We ran evGW@r2SCAN on Ca2CdPBi (Cmc21) (-2.25% uniaxial strain along [100]) and found that its calculated minimum direct band gap is 0.988 eV.
We ran HSE06+D3 on monoclinic CH5NSe2 (Pc) (at 4 GPa) and found that its average volume per atom is 12 A^3/atom.
We ran OFR2 on orthorhombic SnRh2Ba (Pmmn) (remark: doubtful: it includes the strain energy of another functional's geometry) and found that its formation energy per atom is -0.4 eV/atom.
We ran OFR2 on orthorhombic TlAg2 (Cmcm) and found that its average volume per atom is 20 A^3/atom.
We ran PBEsol on trigonal Sn2AgPd2Au (P3m1) and found that its lowest zone-center optical phonon frequency (negative if imaginary) is 49.29 cm-1.
When chalcopyrite AgGaS2 (I-42d) is calculated with vdW-DF3-opt2, the calculated Eg is 0.8 eV. When it is measured, the band gap is 2.73 eV (direct).
When C20H14N2S6 (P21/c) (at 1.5 GPa) is calculated with DD-RSH-CAM, the calculated minimum direct band gap is 2.175 eV.
When rhombohedral MoAl6O12 (R-3) is calculated with rMS-RPBEl (remark: doubtful: it includes the strain energy of another functional's geometry), the formation energy per atom is -2.5 eV/atom.
When trigonal Sn3Pb3S4Se2 (P3m1) is calculated with r2SCAN+SOC, the formation energy per atom is -0.5 eV/atom.
When anti-CdI2-type Ti2O (P-3m1) is calculated with PBEsol, the N(E) within ~0.2 eV of EF is 0.363 states/eV per atom and the average Fermi velocity is 3.699 10⁵ m/s.
When trigonal NbWSi4C6 (P3m1) is calculated with SevenNet-0 (machine-learned potential), the C44 is 63.03 GPa, the polycrystalline Poisson's ratio ν (Hill average) is 0.331, the polycrystalline longitudinal elastic wave velocity vl is 7.504 km s⁻¹, the transverse elastic wave velocity in the polycrystal is 3.768 km s⁻¹ and the elastic Debye temperature θD is 558.1 K.
When alpha-uranyl oxide (P-3m1) is calculated with HSE06 (remark: doubtful), the energy relative to the P212121 phase is 150.8 meV/atom.